[rev-vdW-DF2] α-cristobalite SiO2(101) with a single-silanol density of 4.9 nm⁻², band of the Mo-H stretch of MoH bonded to three Cl and O (one mode per cell) at the reacting site after the step O-MoCl4* + SiH4 → O-MoHCl3* + SiH3Cl (earlier: MoCl5 binds at O-H and loses Cl as HCl), 1.6 nm² per periodic cell (remark: not checked against measurements; the product may have lower forms): infrared intensity (per cell, field normal to the surface) = 4.1 km/mol
[r2SCAN on HSE06 geometries] zinc-blende SiGe (space group F-43m), Co on Si's site, an ordered alloy, charge -1, spin 1, about Cs symmetry, nucleus: Si with 4 Ge at 2.39 to 2.41 Å, 3.92 Å from the atom with the most spin, mean of 2 alike: net spin on the atom (in its Voronoi cell) = 0.019 electrons
[HSE06 hybrid DFT] m-HfO2, Mg_{Hf}-W_{Hf} associate, charge state -1, total spin 1/2, approximate point group C1: net spin on all the Hf atoms = 0.03 electrons, net spin on all the Mg atoms = 0.00 electrons, net spin on all the O atoms = 0.21 electrons, net spin on all the W atoms = 0.76 electrons
[rev-vdW-DF2] bare (111)-oriented Ir, band of the Ir-H stretch of IrH bonded to 9 Ir and Si (one mode per cell) at the reacting site before the step SiH3* → SiH2* + H* (earlier: SiH4 dissociates at its bond to H), 1.0 nm² per periodic cell (remark: one H had left the Si atom beforehand, which the equation doesn't show): mean length of the stretching bonds = 1.619 Å
[ωB97M-V//ωB97X-D3(BJ)] gas-phase dissociation CrO2(OiPr)2⁺ → CrO(OiPr)2 + O⁺ (remark: not checked against measurements; the double hybrid and the other functionals disagree; the ion is at best metastable): dissociation energy at 0 K = 8.29 eV
[optB88-vdW//rev-vdW-DF2] SiF3CH3 on (131)-oriented C54 TiSi2 with a mixed Si/Ti terminating layer (crystal axes chosen so that a < b < c) (remark: the same calculation in rev-vdW-DF2 missed its lab check on binding energies): harmonic free energy of adsorption at 10 Pa (200 °C) = 0.32 eV, harmonic free energy of adsorption at 10 Pa (300 °C) = 0.55 eV, harmonic free energy of adsorption at 10 Pa (400 °C) = 0.79 eV
[r2SCAN meta-GGA] α-MoB (remark: not checked against measurements): squared Drude plasma energy (along a) = 35.0 eV², squared Drude plasma energy (along c) = 23.1 eV²
[r2SCAN on r2SCAN+rVV10 geometries] 2H-WS2 (P63/mmc) substitutionally doped with titanium to 7.7×10²⁰ cm⁻³ (4.17% of the tungsten sites), layered bulk, periodic dopants (q = 0), undoped r2SCAN+rVV10 cell, w/o SOC (remark: not checked against measurements; its carriers just fill a band of the ordered array, and might be free in a random alloy): energy of the conduction valley at 0.25 of the way from K to H relative to the band edge (undoped host) = 0.168 eV, change on doping in the energy of the conduction valley at 0.25 of the way from K to H relative to the band edge = 0.007 eV
[r2SCAN meta-GGA] O interstitial near the amorphous ZrO2/amorphous Al2O3 interface, in a-Al2O3, 1.5 Å from interface 1, bonded to 1 Al + 3 Zr for q = +2 and 3 Al + 1 Zr for q = -2 (remark: one site in one model; a metastable level in HSE06; not converged with the cell's size; the same calculation in HSE06 missed its lab check): transition level above valence band of amorphous ZrO2 (0/-1) = 1.46 eV
[HSE06 at r2SCAN's lattice] zinc-blende GaP (space group F-43m), N on P's site next to Si on Ga's site, charge -1, Cs symmetry, local vibrational mode: the highest of 8, shared by the defect's N and Si: harmonic wavenumber (64-site cell, one k-point) = 829 cm-1
[B3LYP-D4/C-PCM] Si–O bond scission by H2PO4⁻(aq) in the As-doped oxide cluster model Si(OH)3-OAs(OH)2, 3 additional explicit H₂O, etchant at 1 mol L⁻¹, associative reaction path (remark: this method missed its lab check): Gibbs energy rise at 25 °C (between the two points that set ωB97M-V's barrier) = 51.9 kJ/mol
[r2SCAN+rVV10] CuInP2S6-type monolayer of CuBiP2S6 at the transition state of uniform reversal with its dipole opposite to the polar form's, dipole pointing up, out-of-plane field D/ε0, positive pointing up, clamped ions (remark: not checked against measurements): energy relative to its polar form at 2 V/nm = 200.41 meV per 10-atom cell
[ωB97X-D3(BJ)] gas-phase abstraction Co(acac)2 + OH → Co(CH3C(O)CHC(CH2)O)(acac) + H2O, acac: acetylacetonate: Hirshfeld charge on the Co in the first product = 0.42 e, O-H distance (new bond in the second product) = 0.96 Å, O-H Mayer bond order (new bond in the second product) = 1.00, Hirshfeld charge on the O in the second product = -0.33 e
[r2SCAN with semicore states] amorphous In-Ga oxide (In:Ga = 1:5), Ga atom (bonded to 5 O at 1.88 to 2.01 Å), defect-free, quenched sample 5 (remark: such values missed their lab check; a learned potential made the glass): quadrupole coupling C_Q of ⁷¹Ga = 13.9 MHz
[binary-encounter-Bethe (BEB) theory on G0W0 levels//ωB97X-D3(BJ)] gaseous MgCl(SH), name: chloro(sulfanyl)magnesium (remark: not checked against measurements): electron energy at the peak of the ionization cross section = 59 eV
[ωB97M-V/SMD//B3LYP-D4] SiH2(GeH3)-GeH3 SiGe cluster at the second transition state of aqueous H2O2 oxidation of its Si-Ge bond, 2 further explicit waters, etchant at 1 mol/L, multistep oxidation; at this point: Ge-O forms, Si-Ge breaks, O-O breaks and H transfer: Si-Ge Wiberg bond order (bond to the leaving group) = 0.75, intrinsic atomic orbital charge on the central Si = 0.64 e, intrinsic atomic orbital charge on the leaving Ge = 0.17 e